Computed values

We ran GGA-PBE on MgSnAs$_2$ (Ima2, orthorhombic) and found that its volume is 34.7 Å^3/atom.